MgGeSe$_{3}$ in P2$_{1}$/m / r²SCAN+rVV10 / hole density of states mass: 2.0 m_e / effective density of valence states at 300 K: 7.3e+19 per cm³ / distance to the next valence band: 0.21 eV
BePH$_{3}$ in C2 / r²SCAN+rVV10 / hole density of states mass: 2.4 m_e / effective density of valence states at 300 K: 9.1e+19 per cm³ / distance to the next valence band: 1.35 eV
C8H8CoN4O2S2 in P21/c / r²SCAN+rVV10 / hole density of states mass: 5.1 m_e / effective density of valence states at 300 K: 2.9e+20 per cm³ / distance to the next valence band of its spin: 0.00 eV
CaOBr2 in Cm / r²SCAN / hole density of states mass: 2.2 m_e / effective density of valence states at 300 K: 8.3e+19 per cm³ / distance to the next valence band: 0.17 eV
Ga$_{2}$Br$_{2}$Cl in P-1 / r²SCAN+rVV10 / hole density of states mass: 1.1 m_e / effective density of valence states at 300 K: 2.7e+19 per cm³ / distance to the next valence band: 0.74 eV
C$_{2}$H$_{6}$CsF$_{2}$Ga in C2/c / r²SCAN+rVV10 / hole density of states mass: 8.7 m_e / effective density of valence states at 300 K: 6.4e+20 per cm³ / distance to the next valence band: 0.00 eV
YO(NO3) in Pcca / r²SCAN+rVV10 / hole density of states mass: 10 m_e / effective density of valence states at 300 K: 8.4e+20 per cm³ / distance to the next valence band: 0.00 eV
manganese telluride (MnTe) in P2$_{1}$/m / r²SCAN+rVV10 / hole density of states mass: 1.7 m_e / effective density of valence states at 300 K: 5.4e+19 per cm³ / distance to the next valence band of its spin: 0.26 eV